With HSE06-D3(BJ) on r²SCAN+rVV10 geometries, we obtain for a 4-layer stack of BN in Ab Ba Ac Ca stacking (stacking order: bottom → top, anions: uppercase) (remark: not checked against measurements) a potential step ΔV (upper minus lower vacuum) of 117.9 mV and a 2D electric polarization along the upward surface normal of 1.044 pC/m.
With HSE06-D3(BJ) on r²SCAN+rVV10 geometries, we obtain for an antiparallel bilayer of PtS2 on H-MoTe2 midway between AbA BaC and AbA CbA stacking (sites lettered from the bottom, anions in capitals, strained to a common lattice) (remark: not checked against measurements) a potential step ΔV (upper minus lower vacuum) of -169.1 mV.